First-principles data

| Crystal | Symmetry | Method | Bandgap difference (lowest direct − fundamental, DD-r2SCANH) [eV] |
|---|---|---|---|
| ordered Mg₀.₅Zn₀.₅S | P-4m2, No. 115 | DD-r2SCANH with spin-orbit coupling | 0.00 |